First-principles data

tetragonal Sr2HfTiO6 [P4/mmm], pressurized to 12 GPa by LDA -> electron band mass 0.52 m_0
MgZnO2 [R-3m], +2.4% uniaxial strain along [0001] by PBEsol -> electron band mass 0.25 m_0
orthorhombic TaNbO5 [Pmc21], -1.5% uniaxial strain parallel to [010] by PBE -> electron band mass 0.75 m_0
orthorhombic ScTaO4 [Cmc21] by r2SCAN (remark: doubtful) -> electron band mass 2.11 m_0
tetragonal Cd4SeTe3 [I-42m], in the unit cell of Hg4SeTe3 by PBEsol -> electron band mass 0.05 m_0
rhombohedral Sc4InN5 [R-3m], -0.5% uniaxial strain parallel to [11-20] by LDA (remark: doubtful: the gap is so narrow that the bands may be inverted) -> electron band mass 0.35 m_0
P-AuBr by vdW-DF-C09 -> electron band mass 0.58 m_0
orthorhombic Sn2GeSi7 [Imm2] by MS2 (remark: doubtful: the gap is so narrow that the bands may be inverted) -> electron band mass 0.32 m_0
monoclinic GaB3N3P [Cm] by PBE+D3(BJ) -> electron band mass 0.64 m_0
orthorhombic Sb2Te3 [Pnma] by PBE+D3(BJ) -> electron band mass 0.20 m_0
cubic ZrO2 [Fm-3m], pressurized to 10 GPa by mBJ -> electron band mass 1.00 m_0
tetragonal Pb2ZrTiO6 [P4/mmm] by PBE (remark: doubtful) -> electron band mass 0.80 m_0
Ba2HgB2O6 [R-3m] by PBE -> electron band mass 0.39 m_0
delafossite LuAgO2 [R-3m] by r2SCAN -> electron band mass 0.52 m_0
cubic Ag2KInF6 [Fm-3m] by r2SCAN -> electron band mass 0.55 m_0
monoclinic W3MoSe4Te4 [Pm], -1.2% uniaxial strain parallel to [100] by rev-vdW-DF2 (remark: doubtful) -> electron band mass 0.47 m_0